Simulation summary

When CoNiCu$_{10}$ [C2/m, no. 12] is calculated with SevenNet-l3i5 (machine-learned potential), the incompressibility is 173 GPa.

When In$_2$Ga$_4$N$_3$Sb$_3$ [P3m1, no. 156] is calculated with PET-OMat-S (machine-learned potential), the incompressibility is 60 GPa.

We ran PET-OMAD-S (machine-learned potential) on ordered Hf$_{1.5}$Zr$_{0.5}$In [P$\bar{3}$m1, no. 164] and found that its incompressibility is 105 GPa.

We ran PBEsol on RuCu8 [I4/mmm] and found that its incompressibility is 182 GPa.

We ran PBEsol on Mg$_2$SnS$_3$O [Cm, no. 8] and found that its incompressibility is 42 GPa.

When AlGaTe$_3$ [Cc, no. 9] is calculated with LDA, the incompressibility is 31 GPa.

We ran PBEsol on ZnInAlSe$_3$S [P1, no. 1] and found that its incompressibility is 38 GPa.

We ran PET-MAD-S 1.6 (machine-learned potential) on CdMg$_4$S$_2$Se$_3$ [Imm2, no. 44] and found that its incompressibility is 52 GPa.